rev-vdW-DF2 gives Zn(C2H5)2 adsorbed on Rh(111) precovered with 6.0 Cl per nm² (1.01 nm² cell) a d_max(Zn-C) within the adsorbate of 1.99 Å and a r_max(C–C), adsorbate-internal bonds of 1.53 Å.